Computed values

compound, space group, method, remark, piezoelectric stress coefficient e34 [C m⁻²], piezoelectric stress coefficient e36 [C m⁻²]
AgAsO₂, "C2, No. 5", r²SCAN, signs depend on the cell's orientation, -0.02, 0.01